Simulation summary

Calculations on the reaction [Pd(CH<sub>3</sub>N<sub>5</sub>)(OH)(H<sub>2</sub>O)<sub>2</sub>]⁺ + CH<sub>2</sub>N<sub>5</sub>⁻ ⇌ [Pd(CH<sub>2</sub>N<sub>5</sub>)(CH<sub>3</sub>N<sub>5</sub>)(OH)(H<sub>2</sub>O)] + H<sub>2</sub>O in water (ligand, in any protonation state: 5-aminotetrazolate) with ωB97M-V/C-PCM//B3LYP-D4 with no outer waters (remark: the same calculation in ωB97M-V/SMD missed its lab check) yield a log10 of the association constant at 25 °C of 13.0.
Calculations on the N–Sn complex (N<sub>O</sub>–Sn<sub>Hf</sub>) in baddeleyite-type HfO<sub>2</sub> (most stable geometry for each charge state) with HSE06 hybrid DFT (remark: the supercell may bias an open shell's anisotropy; not checked against measurements) yield a formation enthalpy change ΔH<sub>f</sub> of the defect (q = +2, E<sub>F</sub> = E<sub>VBM</sub>) at -1.5% hydrostatic volumetric strain of 47 meV, a formation enthalpy change ΔH<sub>f</sub> of the defect (q = +2, E<sub>F</sub> = E<sub>VBM</sub>) at +1.5% hydrostatic volumetric strain of -67 meV, a ΔE<sub>form</sub> (-2% biaxial strain, (001) plane, q = +2, E<sub>F</sub> at VBM) of -91 meV, a ΔE<sub>form</sub> (+2% biaxial strain, (001) plane, q = +2, E<sub>F</sub> at VBM) of -62 meV, a change in defect formation energy at -1% strain under uniaxial stress along [100], charge state +2, Fermi level at the VBM of -27 meV and a change in defect formation energy at +1% strain under uniaxial stress along [100], charge state +2, Fermi level at the VBM of 23 meV.
With DFT (PBEsol), we obtain for germanium atoms randomly occupying molybdenum lattice sites in Mo (Im-3m) (3.0 defects per 100 lattice sites) a typical Ge–Ge nearest-neighbor distance of 5.29 angstrom, a typical separation of Ge from its nearest Mo neighbour of 2.72 angstrom and a typical Mo–Mo nearest-neighbor distance of 2.68 angstrom.
With rev-vdW-DF2, we obtain for subsurface interstitial O under the Ru(0001) surface (the most weakly bound atom of an adsorbed layer of 15.7 O atoms/nm² (9 per cell), with the others left on the surface, most stable site 2.15 to 4.3 Å deep) an O z-coordinate relative to the top atoms of the clean slab (positive towards vacuum) of -2.64 angstrom, an O–Ru nearest-neighbour distance of 1.89 angstrom, a distance between O and its nearest O neighbour in the adsorbed layer of 4.40 angstrom and a partial charge on O from Bader analysis of -0.92 e.
With RPBE//r²SCAN+rVV10, we obtain for the ligand transfer F* + HCl → Cl* + HF, which hands Cl to a top Sn atom (originally bonded to 5 O and 1 F) on surface-fluorinated rutile-type SnO<sub>2</sub>(110) with an areal F density of 9.3 nm⁻² (A = 1.29 nm² per surface cell) (remark: r2SCAN+rVV10 missed its lab check on barriers; sensitive to the slab's thickness) an activation energy E<sub>a</sub>, referenced to the adsorbed state of 1.11 eV, a saddle-point energy relative to the separated reactants of 1.14 eV, an activation energy of the reverse reaction, measured from the adsorbed products of 1.19 eV and an E<sub>a</sub>,overall (largest rise from any state to a later one, incl. desorption) of 1.14 eV.
With LAK on r²SCAN geometries, we obtain for a Ga atom (bonded to 4 O; 3.89 Å from the defect) at interstitial H (charge -1; as H on metal; nearest metals Ga at 1.6 Å, Zn at 2.1 Å, In at 2.8 Å, Zn at 3.0 Å and Zn at 3.2 Å) in amorphous In-Ga-Zn-O (In:Ga:Zn = 1:2:1) (remark: such values missed their lab check; a learned potential made the glass; usually not the lowest form at this charge) a ⁷¹Ga NMR quadrupolar coupling parameter C_Q of -19.4 MHz.
Calculations on an In atom occupying a Zr lattice site (In<sub>Zr</sub>) in monoclinic ZrO<sub>2</sub> (charge +1, spin 1, about C1 symmetry, nucleus: O with 3 Zr at 2.04 to 2.22 Å, 2.84 Å from the atom with the most spin) with r²SCAN on HSE06 geometries (remark: a lower, rearranged state exists; in a test radical the isotropic part was over 25% off the all-electron value) yield an isotropic ¹⁷O HFCC of -4.00 MHz and a ¹⁷O dipolar hyperfine coupling T (A∥ = a<sub>iso</sub> + 2T) of -3.99 MHz.
With r2SCAN meta-GGA, we obtain for a freestanding 1.1 nm (0001) film of NbSi<sub>2</sub> (P6<sub>2</sub>22) (5 atomic layers thick, [11-20] transport at 300 K, states projected onto atom-centered spheres) a fraction of the ballistic conductance carried by layer 1 from the top (Nb/Si) of 27.6 %, a fraction of the ballistic conductance carried by layer 2 from the top (Nb/Si) of 15.5 %, a fraction of the ballistic conductance carried by layer 3 from the top (Nb/Si) of 11.8 %, a fraction of the ballistic conductance carried by layer 4 from the top (Nb/Si) of 15.1 % and a fraction of the ballistic conductance carried by layer 5 from the top (Nb/Si) of 30.1 %.